{"compound": "dissociation of CHCHCHC* into CCHCHC* and H* on Si-terminated hexagonal MoSi₂(101̄1)", "method": "RPBE//rev-vdW-DF2", "remark": "the surface itself rearranges; a much lower path may exist", "transition-state energy relative to the adsorbed reactant [eV]": 1.17}
{"compound": "exchange reaction CoCl₂(g) + SiH(CH₃)₃(g) → CoHCl(g) + SiCl(CH₃)₃(g)", "method": "transition-state theory with Eckart tunneling on PBE0-D3(BJ)//ωB97X-D3(BJ)", "remark": "not checked against measurements", "common logarithm of the high-pressure limiting rate coefficient in cm³ molecule⁻¹ s⁻¹ at 100 °C": -19.2, "common logarithm of the high-pressure limiting rate coefficient in cm³ molecule⁻¹ s⁻¹ at 200 °C": -18.0, "common logarithm of the high-pressure limiting rate coefficient in cm³ molecule⁻¹ s⁻¹ at 300 °C": -17.2, "common logarithm of the high-pressure limiting rate coefficient in cm³ molecule⁻¹ s⁻¹ at 400 °C": -16.7}
{"compound": "SrZrO₃ (perovskite, 8 f.u.) with 1 Zn-for-Zr and 2 Nb-for-Zr substitutions", "system": "most favorable arrangement found, cell and ions relaxed, space group P1̄, referred to pseudo-cubic axes a ≤ b ≤ c", "method": "DFT-PBEsol", "remark": "the same calculation in PBEsol on the r2SCAN+rVV10 structure missed its lab check", "optical relative permittivity parallel to a": 4.85, "relative permittivity at optical frequencies for E ∥ b": 4.81, "ε∞ (E ∥ c)": 4.83}
{"compound": "a shorted capacitor of wurtzite Al0.67Sc0.33N (0001) between Ti-ended TiN(111) electrodes", "system": "8 cation planes thick, ordered alloy with zigzag chains of the rarer cation, rock-salt TiN strained to fit the film, abrupt single-domain model, with Sc in place of all the outermost cations at its top interface, polarized away from the top interface", "method": "r2SCAN+rVV10", "remark": "not checked against measurements; the electrode is strained by up to 5.6%", "through-thickness strain in the middle of the film relative to bulk strained to the same in-plane lattice [%]": 1.3}
{"compound": "P-3m1 HfS₂ doped with 6.2×10^20 cm^-3 N on S sites (2.08% substitution)", "system": "layered bulk crystal, periodic neutral dopants, pristine r2SCAN+rVV10 cell, no SOC", "method": "TASK on r2SCAN+rVV10 geometries", "remark": "the same calculation in HSE06 missed its lab check", "calculated carrier-induced bandgap shift at matched hole density (undoped host, uniform neutralising background) [eV]": 0.026, "Drude effective mass of the pure host with as many valence-band holes on a homogeneous negative background [m_e]": 0.919, "bare plasma energy of the undoped host with the same number of holes in jellium [eV]": 0.965}
{"compound": "germanium (Ge)", "system": "substitutional cobalt impurity (Co_Ge), zero net charge, N↑ − N↓ = 1", "method": "HSE06 (partly with r2SCAN force constants) + T-matrix and Boltzmann transport", "remark": "the same calculation in r2SCAN missed its lab check; leaves out scattering by the defect's spin or reorientation; from a small supercell, whose images affect the defect strongly", "defect density threshold for 10% suppression of κph at T = 300 K [cm⁻³]": 5.6e+18, "defect density threshold for 50% suppression of κph at T = 300 K [cm⁻³]": 1.1e+20}
{"compound": "reaction Ru(cymene)(chd)* + O* → Ru(cyclo[CH2CHCHCHCHCH])(cymene)* + OH* on Ru(10-11)", "system": "chd: 1,3-cyclohexadiene, cymene: p-cymene", "method": "harmonic transition-state theory on r2SCAN+rVV10//rev-vdW-DF2", "remark": "the same calculation in rev-vdW-DF2 missed its lab check on barriers; an adsorbate's ring lies on the surface, and has nearly left its metal", "300 °C reverse rate constant per site at unit coverages, log10(k/s⁻¹)": -32.1}
{"compound": "zinc-blende InAs", "space_group": "F-43m", "system": "Pb on In's site, charge +1, no free-carrier scattering, 1e20 defects/cm³", "method": "PBEsol (partly with r2SCAN force constants) + T-matrix and Boltzmann transport", "remark": "the same calculation in r2SCAN missed its lab check on dopants that give free carriers; the host's gap nearly or wholly closes in this functional", "average defect scattering rate of 0.5 THz phonons from mass contrast alone [ns⁻¹]": 0.059, "average defect scattering rate of 1 THz phonons from mass contrast alone [ns⁻¹]": 4.2, "average defect scattering rate of 1.5 THz phonons from mass contrast alone [ns⁻¹]": 16, "average defect scattering rate of 2 THz phonons from mass contrast alone [ns⁻¹]": 11}